DFT results

When a (110)-oriented Mg2ZnN2 surface (I4/mmm) (13.3 Å slab) is calculated with HSE, the ionization potential is 4.84 eV.